Simulation summary

* adsorbate-free Pt(111), one impact of a neutral 6.8 eV Xe atom, incident at 45° from the normal, on a line that passes 1.61 Å from Pt at the top and 0.84 Å from Pt at the top, slab at 0 K, at the moment of the greatest force on the projectile: r2SCAN+rVV10 on r2SCAN geometries (remark: not checked against measurements; one trajectory, not a mean) potential energy (relative to the slab at rest and the projectile far away) 1.92 eV
* adsorbate-free W(100), one impact of a neutral 25 eV He atom, incident along the normal, on a line that passes 0.70 Å from W at the top and 1.64 Å from W 1.5 Å below the top, slab at 0 K, at the moment of the greatest force on the projectile: DFT (r2SCAN) (remark: not checked against measurements; one trajectory, not a mean) potential energy (relative to the slab at rest and the projectile far away) 15.12 eV
* Si(100)-(2×1), with one Cl on each dimer atom, one impact of a neutral 35 eV Ar atom, incident along the normal, on a line that passes 1.91 Å from Si 1.2 Å below the top and 0.14 Å from Si 2.5 Å below the top, slab at 0 K, at the moment of the greatest force on the projectile: r2SCAN+rVV10 on r2SCAN geometries (remark: not checked against measurements; one trajectory, not a mean) potential energy (relative to the slab at rest and the projectile far away) 17.99 eV
* fluorinated monoclinic HfO2(-111), with 18.3 F per nm², one impact of a neutral 35 eV Ar atom, incident along the normal, aimed at a point 0.1 Å from the highest Hf atom, on a line that passes 0.54 Å from F 1.8 Å above the top and 0.10 Å from Hf at the top, slab at 0 K, at the moment of the greatest force on the projectile: r2SCAN+rVV10 on r2SCAN geometries (remark: not checked against measurements; one trajectory, not a mean) potential energy (relative to the slab at rest and the projectile far away) 12.04 eV
* (0001) plane of graphite, one impact of a neutral 66 eV Ar atom, incident along the normal, on a line that passes 0.70 Å from C at the top and 0.72 Å from C at the top, slab at 0 K, at the moment of the greatest force on the projectile: DFT (r2SCAN) (remark: not checked against measurements; one trajectory, not a mean) potential energy (relative to the slab at rest and the projectile far away) 26.71 eV